{"formula": "brownmillerite La2Co2O5", "xc": "r2SCAN+U", "maximum on-site magnetic moment [μ_B]": 2.51, "net magnetization [T]": 0.00, "energy gain of the FM state over the most stable alternative spin configuration [meV per magnetic atom]": -56}
{"formula": "LiSrNpN3", "sg": "Cmcm, no. 63", "xc": "DFT (r2SCAN)", "maximum on-site magnetic moment [μ_B]": 1.19, "net magnetization [T]": 0.00, "energy gain of the FM state over the most stable alternative spin configuration [meV per magnetic atom]": -34}